First-principles data

When a C–O defect pair (C_Si–Oᵢ) in α-quartz SiO₂ [No. 154] (charge +1, spin 1/2, about C1 symmetry, nucleus: Si with 4 O at 1.60 to 1.61 Å, 3.51 Å from the atom with the most spin) is calculated with hybrid DFT (HSE06) (remark: the isotropic part lacks core polarization), the ²⁹Si A-tensor principal component of least magnitude is -0.38 MHz, the median-magnitude eigenvalue of A(²⁹Si) is 0.57 MHz and the ²⁹Si HF tensor principal value Aii (largest in magnitude) is 0.64 MHz. We ran hybrid DFT (HSE06) on an Al–O defect pair (Al_Si–Oᵢ) in β-Si₃N₄ [No. 176] (charge 0, spin 1/2, about C1 symmetry, nucleus: Si with 4 N at 1.70 to 1.78 Å, 2.43 Å from the atom with the most spin) (remark: the isotropic part lacks core polarization) and found that its ²⁹Si A-tensor principal component of least magnitude is 1.49 MHz, its median-magnitude eigenvalue of A(²⁹Si) is 3.16 MHz and its ²⁹Si HF tensor principal value Aii (largest in magnitude) is 3.49 MHz. We ran hybrid DFT (HSE06) on a C–C defect pair (Cᵢ–Cᵢ) in Si-I (charge -1, spin 1/2, about Cs symmetry, nucleus: Si with 4 Si at 2.32 to 2.36 Å, 3.14 Å from the atom with the most spin, mean of 2 alike) (remark: the isotropic part lacks core polarization) and found that its ²⁹Si A-tensor principal component of least magnitude is -34.0 MHz, its median-magnitude eigenvalue of A(²⁹Si) is -35.3 MHz and its ²⁹Si HF tensor principal value Aii (largest in magnitude) is -47.7 MHz. We ran hybrid DFT (HSE06) on the C vacancy in 3C-SiC [No. 216] (3C polytype, charge +1, spin 1/2, about Cs symmetry, nucleus: Si with 3 C at 1.86 to 1.90 Å, 3.04 Å from the atom with the most spin) (remark: the isotropic part lacks core polarization) and found that its ²⁹Si A-tensor principal component of least magnitude is -88.7 MHz, its median-magnitude eigenvalue of A(²⁹Si) is -91.0 MHz and its ²⁹Si HF tensor principal value Aii (largest in magnitude) is -136 MHz.